Simulation summary

near-interface oxygen vacancy in a-HfO2/a-InGaZn4O7, z = 2.0 Å into a-InGaZn4O7 (z = 0 at interface 2), bonding neighbors: 1 Ga, 1 In, 2 Zn
functional: HISS
remark: one site in one model; a metastable level in HSE06; the glass itself may hold the carrier; includes a wider rearrangement of the stack; not converged with the cell's size; the same calculation in HSE06 missed its lab check
ε(+1/0) − E_VBM, a-InGaZn4O7: 2.44 eV